First-principles data

r2SCAN meta-GGA run on triclinic In3Ga2Al5Sb8As2 (3-21) (P1, triclinic) finished: surface energy = 0.59 J/m²
r2SCAN+rVV10 run on rhombohedral K2Sr6Cd7Ge39 (12-32) (R3, rhombohedral) (remark: may be polar) finished: surface energy = 0.80 J/m²
r2SCAN meta-GGA run on monoclinic Sc4Co2Cd2In3 (001) (P2/m, monoclinic) finished: surface energy = 1.02 J/m²
r2SCAN meta-GGA run on monoclinic Cd2Ge3TeS5 (11-1) (Cc, monoclinic) finished: surface energy = 0.22 J/m²